DFT results

Formula & Space group & Case & lab value & Method & Remark & Result \\
\hline
YNbO4 & F-43m & - & - & r²SCAN+D3(BJ)-ATM & - & static dielectric constant ε$_0$ 4.0 \\
monoclinic zirconium molybdate & C2/m, no. 12 & +1.12% shear strain between [100] and [010] & - & r²SCAN+D3(BJ) & - & computed VBM–CBM gap 3.38 eV \\
orthorhombic TaSi$_7$C$_2$Ge$_6$ & Imm2, no. 44 & - & - & HSE06 & - & computed VBM–CBM gap 0.00 eV \\
orthorhombic ScInTe$_3$ & Cmc2$_1$, no. 36 & - & - & r²SCAN+D3(BJ) & - & volume per atom 33.0 Å³/atom \\
Cu2ZrP2 & P-3m1 & - & - & LDA & - & E$_{form}$ -0.75 eV atom⁻¹ \\
cubic ScNbFe$_4$ & F$\bar{4}$3m, no. 216 & - & - & vdW-DF-cx & - & computed VBM–CBM gap 0.00 eV \\
hexagonal Sc$_2$ZnAl$_3$ & P6$_3$/mmc, no. 194 & - & - & PET-OMAD-S (machine-learned potential) & - & E$_{form}$ -0.46 eV atom⁻¹ \\
tetragonal TaNbNi$_2$ & P4/mmm, no. 123 & - & - & r2SCAN & - & density ρ 11.58 g/cm^3; mean NN distance 2.699 angstrom; a 3.852 angstrom; lattice parameter c 3.782 angstrom; average distance from the Ni site to its 12 nearest neighbors 2.707 angstrom \\
HfYB4 & Pmmm & - & - & optB88-vdW & doubtful: it includes the strain energy of another functional's geometry & E$_{form}$ -0.82 eV atom⁻¹ \\
tetragonal Nb$_4$N$_3$ & - & - & Nb4N3 (tetragonal, I4/mmm): band gap = 0 eV (a metal, no gap) & HISS & - & computed VBM–CBM gap 0.00 eV \\
Na3TaSSe3 & R3m & - & - & LDA & doubtful & CBM effective mass 2.07 m0 \\
tetragonal Y$_2$ZrP$_3$ & I4/mmm, no. 139 & - & - & PBEsol & - & volume per atom 20.4 Å³/atom \\
cubic RhPdCuAl & F$\bar{4}$3m, no. 216 & +3% biaxial strain in the (111) plane & - & r²SCAN+D3(BJ) & - & volume per atom 13.5 Å³/atom \\
orthorhombic SrCuH$_3$ & Cmc2$_1$, no. 36 & - & - & r2SCAN & - & a 4.942 angstrom; b-axis lattice constant 11.01 angstrom; lattice parameter c 4.536 angstrom; density ρ 4.149 g/cm^3; mean NN distance 1.796 angstrom; shortest H–neighbor distance in the first coordination shell 1.612 angstrom \\
monoclinic Ba$_2$SrTl$_2$AsP$_3$ & Cm, no. 8 & - & - & r²SCAN+D3(BJ) & - & volume per atom 28.7 Å³/atom \\
monoclinic TiTa$_2$W$_3$ & P2/m, no. 10 & - & - & PBEsol & - & min. optical phonon freq. at Γ (imag. as negative) 92.13 cm^-1; electron-phonon interaction constant lambda 0.499; electron mean free path λ (300 K) 6.171 nm \\